Simulation summary

With PBE, we obtain for PdAuMn₂ (Pmmm) a volume of 15.2 Å³/atom. Calculations on Pb2SnZrO6 (Fm-3m) with r2SCAN yield a volume of 13.9 Å³/atom. With PET-MAD-S 1.6 (machine-learned potential), we obtain for RbCsI₈ (Pc) a volume of 47.2 Å³/atom. Calculations on HgCdZn₂S₄ (P-42m) with PBE yield a volume of 23.1 Å³/atom. Calculations on In₂YN₃ (P-3m1) with PBE yield a volume of 13.6 Å³/atom. Calculations on TiZrBa₂O₆ (P4mm) (+1% uniaxial deformation along [100]) with LDA yield a volume of 13.4 Å³/atom. With PBE, we obtain for LaNiIn3 (Pm-3m) a volume of 23.2 Å³/atom. Calculations on NiCo₂VSi₂ (P2₁/m) (+1% uniaxial deformation along [001]) with PBEsol yield a volume of 11.3 Å³/atom.